Simulation summary

formula & symmetry & system & theory & remark & result & expt. \\
\hline
ilmenite CdO$_{3}$Sn & R$\bar{3}$ & +1.2% biaxial strain in the (10-10) plane & HSE06 & - & computed lowest direct bandgap 2.765 eV & unstrained CdO3Sn (ilmenite, R-3): band gap = 3.07 eV \\
monoclinic Ba$_{2}$CaPbTe$_{4}$ & P2/m & - & MVS & - & computed lowest direct bandgap 2.494 eV & - \\
monoclinic As$_{2}$BrClSr$_{4}$ & P2/m & - & HSE06 & - & computed lowest direct bandgap 2.052 eV & - \\
tetragonal BiF$_{4}$Fr$_{2}$H$_{2}$Rb & I4/mmm & - & SCAN+rVV10 & - & computed lowest direct bandgap 2.675 eV & - \\
SnSi3 & P-4m2 & at 1 GPa & PBE0 & - & computed lowest direct bandgap 1.722 eV & - \\
monoclinic As$_{3}$PSi$_{2}$Zn$_{2}$ & C2 & +3% biaxial strain in the (001) plane, other dimensions held & evGW0@r2SCAN & - & computed lowest direct bandgap 1.815 eV & - \\
GeSi2C3 & Cm & - & PBEsol & - & computed lowest direct bandgap 1.732 eV & - \\
monoclinic CdS$_{3}$TeZn$_{3}$ & Cm & +3% uniaxial strain along [100] & HSE06 & - & computed lowest direct bandgap 1.084 eV; energy difference ΔE with respect to the unstrained lattice 4.462 meV per atom; uniaxial tensile stress (negative in compression) 2.053 GPa & - \\
SiSSe & Ima2 & - & evGW@r2SCAN & - & computed lowest direct bandgap 5.187 eV & - \\
wurtzite OZn & - & +1.6% biaxial strain in the (10-10) plane & HSE06 & - & computed lowest direct bandgap 2.245 eV & unstrained OZn (wurtzite, P63mc): band gap = 3.4 eV (300 K) \\
tetragonal In$_{2}$O$_{5}$Sr$_{2}$ & I$\bar{4}$2m & - & evGW0@r2SCAN & - & computed lowest direct bandgap 3.295 eV & - \\
LiBa4AgC2O10 & I-42m & - & HSE06 & - & computed lowest direct bandgap 3.398 eV; polycrystalline shear modulus in the Voigt-Reuss-Hill approximation 29.29 GPa; polycrystalline Young's modulus (Hill) 76.99 GPa; elastic tensor component C$_{11}$ 138.9 GPa; elastic tensor component C$_{12}$ 38.89 GPa; elastic tensor component C$_{13}$ 41.72 GPa & - \\
tetragonal ordered InP$_{0.25}$As$_{0.75}$ & P$\bar{4}$m2 & - & r2SCAN+D4 & - & computed lowest direct bandgap 0.297 eV & - \\
cubic PbS$_{2}$ & Fd$\bar{3}$m & - & LAK & - & computed lowest direct bandgap 0.610 eV & - \\
orthorhombic CdHg$_{2}$Te$_{6}$Zn$_{3}$ & Pmm2 & - & HSE06 & - & computed lowest direct bandgap 1.173 eV & - \\
orthorhombic MgO$_{5}$Si$_{2}$ & Cmcm & on the lattice of MgTi2O5 & HSE06 & - & computed lowest direct bandgap 4.727 eV & - \\
monoclinic CH$_{2}$ClF & P2$_{1}$ & - & HSE06+D3 & - & computed lowest direct bandgap 8.008 eV & - \\
orthorhombic AsGa$_{3}$P$_{2}$ & Pmn2$_{1}$ & - & HSE06 & - & computed lowest direct bandgap 2.040 eV & - \\
monoclinic Cu$_{4}$KNb$_{2}$S$_{8}$Tl & Pm & -1% biaxial strain in the (100) plane & DD-RSH-CAM+SOC & - & computed lowest direct bandgap 3.026 eV & - \\
trigonal Cd$_{2}$Te$_{3}$Zn & P3m1 & - & TPSSh & - & computed lowest direct bandgap 1.455 eV & - \\
rhombohedral CdGa$_{4}$O$_{8}$Zn & R3m & on the lattice of CdZnIn4O8 & N12-SX & - & computed lowest direct bandgap 2.012 eV & - \\
tetragonal Ga$_{3}$PSb$_{2}$ & I$\bar{4}$m2 & - & HSE06 & - & computed lowest direct bandgap 0.865 eV & - \\
β-BaHfO$_{8}$P$_{2}$ & - & -1.5% biaxial strain in the (0001) plane & HSE06 & - & computed lowest direct bandgap 6.374 eV & - \\
CuAu-type CuInTe$_{2}$ & - & - & MS0 & doubtful: the gap is so narrow that the bands may be crossed or inverted & computed lowest direct bandgap 0.144 eV & CuInTe2 (chalcopyrite, I-42d): band gap = 0.95 eV (298 K) \\